Calculated properties

α-quartz SiO2(10-10) with 7.6 vicinal silanols per nm², etch step (*O)3SiF + HF(g) → (*O)2SiF2 + *OH (HF breaking the Si-O back bond), 1.31 nm² cell / rev-vdW-DF2//r²SCAN+rVV10 (remark: not checked against measurements) / adsorption energy of the pre-reaction complex (negative if exothermic): -0.65 eV / reaction energy from separated reactants to product: -0.34 eV
fivefold site of GaF3(01-12), reaction Ga* + 3 F* + CO(g) → Ga vacancy + GaF3(CO)(g) at a top Ga atom (originally bonded to 5 F), 2.01 nm² surface cell / r²SCAN+rVV10 (remark: not checked against measurements) / overall reaction energy, normalised to the number of atoms removed: 4.14 eV
Ti2AlN [P6_3/mmc], MAX phase, relaxed shear along [1-100] on (0001) / r2SCAN / energy increase ΔE relative to the unsheared crystal at 1.4% shear strain: 1.1 meV per atom / energy increase ΔE relative to the unsheared crystal at 3.5% shear strain: 6.9 meV per atom / energy increase ΔE relative to the unsheared crystal at 7% shear strain: 26.8 meV per atom / energy increase ΔE relative to the unsheared crystal at 10.5% shear strain: 57.4 meV per atom / energy increase ΔE relative to the unsheared crystal at 12.2% shear strain: 75.2 meV per atom / energy increase ΔE relative to the unsheared crystal at 12.7% shear strain: 80.1 meV per atom
SiCl4 adsorbed on the mixed nickel/silicon-terminated (111) face of NiSi already covered with 1.7 CH2CHCH2 species per square nanometer, surface cell area 1.16 nm² / rev-vdW-DF2 (remark: this method missed its lab check on clean surfaces) / adsorption energy E_ads (negative = bound): -0.46 eV / adsorption energy difference from the bare surface (positive if weaker): -0.05 eV
the product complex of the gas-phase ligand exchange W(CH3)6 + BH3 → WH(CH3)5 + BH2CH3, singlet / r²SCAN-D4//ωB97X-D3(BJ) (remark: not checked against measurements) / relative enthalpy ΔH at 298 K (isolated reactants taken as zero): -154.6 kJ mol⁻¹
amorphous Ga2O3, O atom (of a hydroxyl; neighbours Ga at 1.89 Å (which has 4 O), Ga at 2.00 Å (4 O); H at 1.035 Å; 1.03 Å from the defect) at an O vacancy holding two H (charge +2; as one H on metal and a hydroxyl; the missing O was bonded to 3 Ga; nearest metals Ga at 1.8 Å, Ga at 1.8 Å, Ga at 2.3 Å, Ga at 2.9 Å and Ga at 3.3 Å) / r2SCAN (remark: not checked against measurements; a learned potential made the glass; without the cell's charged background, about 0.2 eV higher per unit of positive charge; with the core hole its sign may differ) / O 1s XPS binding energy shift (initial-state approximation) referenced to the mean of all O sites in the defect-free film: 0.53 eV / initial-state contribution to the O 1s binding energy shift, referenced to the same atom with no defect present: 1.20 eV
4H-SiC [P6_3mc], Mg_Si-Sc_Si complex, ground-state structure at each charge state q / r2SCAN (remark: the spin is unsure; its two charges lie on unlike sites or axes; one charge would lose its carrier to a band; not checked against measurements) / trap level Et − Ev (0/+): -0.10 eV / pressure dependence of the (+1/0) level above EV, d(ET − EV)/dP: -1 meV/GPa / pressure coefficient of EC − ε(+1/0): 3 meV/GPa
diamond cubic Si [Fd-3m], Pt_Si-Li_i complex, spin magnetic moments of 1 and 2 μB in charge states 0 and -1, respectively / HISS (remark: the spin is unsure; such barriers missed their lab check, and real ones can be far lower) / classical e⁻ capture barrier (CCD curve crossing, q_initial = 0): 0.13 eV / Marcus barrier height for electron trapping at the defect with charge 0: 0.12 eV / activation barrier for capture of a hole at charge -1, Marcus model: 1.82 eV
amorphous ternary oxide containing indium and gallium in a mole ratio of 1 to 2, O atom (bonded to 2 In and 1 Ga at 1.88 to 2.16 Å), sample 5, generated by quenching, no defect introduced / r2SCAN (remark: such values missed their lab check; a learned potential made the glass) / nuclear quadrupole coupling constant C_Q of ¹⁷O: 4.24 MHz / electric field gradient asymmetry parameter: 0.68
EtSH adsorbed on fluorinated α-Al2O3(0001), with 5.1 terminal F and 5.1 bridging F per nm², molecular adsorption, coverage 0.73 nm⁻² / rev-vdW-DF2//r²SCAN+rVV10 (remark: not checked against measurements) / adsorption energy (negative if bound): -0.90 eV
α-Ge, B_Ge-Va_Ge complex, spin magnetic moments of 1 and 0 μB in charge states -2 and -3, respectively / HSE06 (remark: the pair isn't bound at some charges; less sure for a partly filled level; depends on the cell's size; such energies were too low in their lab check) / Eem for electron capture at q = -2 (vertical, if radiative): 0.13 eV / vertical photoionisation energy for electron release from charge state -3: 0.24 eV / vertical photoluminescence energy for hole capture at charge -3: 0.55 eV / vertical photoionization energy for hole emission from charge state -2: 0.67 eV
2H-MoS2 [P63/mmc], O on S's site next to Ti on Mo's site, 2H polytype, at the measured lattice, charge -2, Cs symmetry, local vibrational mode: the 2nd highest of 3 / RPBE (remark: may lie within the host's longitudinal optical band) / ω_harm: 479 cm⁻¹
cubic GaP, point defect Au_i / DD-RSH-CAM (remark: a lower state may be missing; spin-orbit coupling matters here, and is left out; less sure for a partly filled d or f shell; this method missed its lab check) / trap level Et − Ev (−/+): 1.61 eV / trap depth Ec − Et (−/+): 0.70 eV
amorphous Si4O5N2, reaction Si-O + H2 → Si-H + H-O of one molecule with one Si-O bond, at one 1.69 Å bond picked for a low transition state, with the attacked Si bonded to 3 N and 1 O, and the leaving O to 2 Si at an angle of 94° to the bond / r²SCAN+rVV10 (remark: this method missed its lab check on reaction energies; a learned potential made the glass) / ΔE_rxn (vs. free molecule + empty glass, negative = favourable): -0.06 eV
β-Si3N4 [P6_3/m], Mg_Si-P_Si complex, ground-state structure at each charge state q / DD-r²SCAN (remark: not checked against measurements) / relaxation volume ΔV_rel of the +1 charge state, Fermi energy at the valence band edge: 6.7 Å³ / Ω_rel for q = +1 with EF at the conduction-band minimum: 8.9 Å³
monoclinic HfO2, La_Hf-Ta_Hf complex, charge -1, spin 1/2, about C1 symmetry, nucleus: O with 1 Ta at 2.04 Å and 2 Hf at 2.08 to 2.13 Å, 2.04 Å from the atom with the most spin / DD-PBE0 on HSE06 geometries (remark: the sign means little, as η is near 1) / oxygen-17 quadrupole coupling constant (QCC): -1.76 MHz
a-InGaZnO (In:Ga:Zn = 2:3:1), Ga atom (neighbours O at 1.91, 1.92 and 2.04 Å; H at 1.53 Å; nearest metal Ga at 3.15 Å; 1.53 Å from the defect) at an O vacancy with one H 2.5 Å away (charge -1; as H on metal; the missing O was bonded to 2 Ga and 1 Zn; the metals nearest to the vacant site are Ga at 1.4 Å, Zn at 1.6 Å, Ga at 2.9 Å, Ga at 3.4 Å and Zn at 3.4 Å) / r2SCAN (remark: such values missed their lab check; a learned potential made the glass; metals trap two of the electrons, and in HSE06 such forms are almost never as stable as charge +1; the sign means little, as η is near 1) / gallium-71 quadrupolar coupling C_Q: -32.9 MHz / electric field gradient asymmetry parameter: 0.93
a-GeO2, one HF molecule, at one cell's bottleneck, in a ring of 9 Ge and 9 O atoms, centred 2.43 Å from the nearest atom of the undisturbed glass, closest contact H to O 1.75 Å / transition-state theory on r²SCAN+rVV10 (remark: not checked against measurements; a learned potential made the glass; uncertain by an order of magnitude or more; a real film may be far more permeable) / log10 P at 200 °C for that cell (dilute-gas permeability P in mol/(m·s·Pa)): -13.4 / log10 P at 400 °C for that cell (dilute-gas permeability P in mol/(m·s·Pa)): -13.8
C [Fd-3m], Mg on C's site next to O on C's site, charge 0, spin 1, about Cs symmetry, nucleus: O with 2 C at 1.42 Å and 1 Mg at 1.73 Å, part of the defect, 2.08 Å from the atom with the most spin / HSE06 (remark: the ground state is unsure) / ¹⁷O isotropic hyperfine coupling constant: -87.5 MHz / ¹⁷O anisotropic hfi parameter (A∥ − a)/2: -7.44 MHz / oxygen-17 quadrupole coupling constant (QCC): -12.4 MHz / asymmetry parameter η: 0.58 / ∫(ρ↑ − ρ↓) dV over the atom's Voronoi cell: 0.098 electrons / spin-up minus spin-down s occupation in the atom's PAW sphere: 0.018 electrons
CH3C(CH2)(CH3)NH2 + O → CH3C(CH)(CH3)NH2 + OH reaction with all species adsorbed on W(110) / rev-vdW-DF2 / length of the breaking C-H bond in the transition state: 1.59 Å / hydrogen-oxygen distance in the activated complex (bond being formed): 1.17 Å / abs(ν_imag) at the TS, rigid slab: 1155 cm⁻¹ / q_ads(TS), net Bader charge: -1.40 e / zero-point vibrational energy correction to the forward reaction barrier: -0.13 eV
clean GaAs (110), neutral S atom on As's site, 1.35 nm² surface cell / r²SCAN+rVV10 / Bader charge of the S atom in the top atomic layer: -0.93 e / Bader charge of the S atom in the second atomic layer: -0.96 e / Bader charge of the S atom in the third atomic layer: -0.96 e / net Bader charge on the S atom, fourth atomic layer: -0.95 e / Bader charge of the S atom in the sixth atomic layer: -0.96 e
bare Ta(110) following oxygen adsorption, 6.5 × 10¹⁴ cm⁻² O added, reaction O(g) → O(surface), 0.92 nm² surface cell / RPBE//r²SCAN+rVV10 (remark: r2SCAN+rVV10 missed its lab check) / avg. reaction energy, zero to current coverage: -7.43 eV
unfunctionalized RuO2(110), ordered monolayer of the phosphonic acid C6H7O3P (R-PO(OH)2 → RPO3H* + H*, R = phenyl, H* on a surface anion), 3.4 molecules per square nanometre, with 2 in the computational cell / rev-vdW-DF2 (remark: this kind of calculation missed its lab check; r2SCAN+rVV10's magnetism here may be an artefact; without spin, though the layer may be magnetic) / SAM thickness (uncoated surface's top atom to molecules' top atom, H atoms excluded): 5.4 Å
zinc blende GaSb [F-43m], Ga_Sb-Te_Sb complex, ground-state structure at each charge state q / r2SCAN (remark: not checked against measurements) / minimum principal component of the elastic dipole tensor, charge state -1, Fermi level at the valence band maximum (positive for expansion): -2.2 eV / P2 (principal elastic dipole components ordered P1 ≤ P2 ≤ P3, positive = expansive), q = -1, EF = E_VBM: -2.0 eV / largest elastic dipole eigenvalue at charge -1, Fermi energy at the valence-band maximum (positive if the lattice expands): -1.5 eV
a Ga dangling bond (backed by three N) with added SH near the interface of Si3N4 on the polar faces of GaN, 0.6 Å into the GaN from interface 1, the Ga face, (0001), of GaN against Si3N4 / r2SCAN (remark: one site in one model; the site was built around H, so may be tight; a lower structure may be missing; a nearby site is lower; a lower state of another sort isn't counted; not checked against measurements) / free-radical SH binding energy (positive for binding), total charge +1 unchanged: -0.06 eV
Ti substitution for W at the (114)[1-10] symmetric tilt GB in C11b-type WSi2, W substitutional site, 1.1 Å off the boundary plane, 1 solute/0.82 nm² / r2SCAN (remark: not checked against measurements) / solute segregation energy, referenced to a substitutional site in bulk WSi2 (negative values favour segregation): -0.17 eV
Fe [Im-3m], fully relaxed (110)[001] shear deformation / PBEsol (remark: functionals differ widely for this metal) / true stress in shear at 21% strain: 18.5 GPa
hydrogenated amorphous silicon carbonitride (a-SiCN:H, 21 at.% H, Si46N32C26H28 cell), reaction Si-H + HBr → Si-Br + H2 of one molecule with one Si-H bond, for the bond with the lowest-energy transition state found / rev-vdW-DF2 on r²SCAN+rVV10 geometries (remark: barely checked against measurements; the glass is a bond-switching model; this glass's gap and easiest reactions may be those of defects; probably about 0.2 eV too low, to judge by coupled cluster on molecules; the molecule may have easier ways to react) / energy barrier relative to the most stable pre-reaction complex at the bond: 0.44 eV
a-InGaZnO (In:Ga:Zn = 2:1:1), O atom (neighbours Ga at 1.84 Å (which has 4 O), Ga at 1.92 Å (5 O), In at 2.09 Å (3 O); 3.46 Å from the defect) at an O vacancy holding one H (charge 0; as H on metal; the missing O was bonded to 2 In and 1 Ga; nearest metals In at 1.7 Å, Ga at 2.0 Å, In at 2.2 Å, Zn at 3.8 Å and In at 3.9 Å) / LAK on r²SCAN geometries (remark: not checked against measurements; a learned potential made the glass; it may ionize in a larger cell; this form is never the stable one in HSE06) / A_iso(¹⁷O): -38.6 MHz / ¹⁷O HFC tensor principal value of least magnitude: -29.5 MHz / principal ¹⁷O hyperfine coupling constant of intermediate magnitude: -29.8 MHz / ¹⁷O hyperfine principal value (largest in magnitude): -56.6 MHz
gaseous RhCl3F3 / ωB97X-D3(BJ) (remark: a ground state's spin is unsure; a species has a lower, rearranged form) / electric dipole magnitude: 2.00 D
uncovered (-111) face of ZrO2 in the monoclinic phase, one impact of a neutral 25 eV Ar atom, along the surface normal, aiming point 0.1 Å from the uppermost Zr atom, trajectory missing O at the top by 1.71 Å and Zr 0.9 Å below the top by 0.10 Å, 0 K slab, at the instant of maximum force on the projectile / r²SCAN+rVV10 on r²SCAN geometries (remark: not checked against measurements; one trajectory, not a mean) / potential energy relative to the slab at rest and the projectile at infinity: 18.00 eV
thermal ALD of PtSi on Si-terminated PtSi(011) (b < a < c setting) using Pt(CH2CHCH2)2 followed by Si3H8, doses: 10 Pa for 2 s then 100 Pa for 10 s, with 5 s purges / a mean-field microkinetic model on optB88-vdW//rev-vdW-DF2 (worse than guessing on published processes) (remark: this model missed its lab check; growth from the precursor alone may be false; the model has no sink for the precursor's carbon, so any that stays limits growth; saturation is unsure, as dense layers rebuild the surface; no growth of PtSi; that may be false, as this functional puts deposition too far uphill; a gap in growth may be false, as a full layer can jam in the model) / net Pt GPC at 200 °C: 0.0052 atoms/nm² / net Si GPC at 200 °C: 0.0052 atoms/nm²